r2SCAN run on intermetallic Sr6Ca2Mg in P42/mnm finished: Fermi-level DOS projected onto Sr 4d orbitals (per eV per Sr atom) = 1.07, Fermi-level DOS projected onto Ca 3d orbitals (per eV per Ca atom) = 0.66
r2SCAN run on Mg2RhPd in P4/mmm finished: E_f = -0.6 eV/atom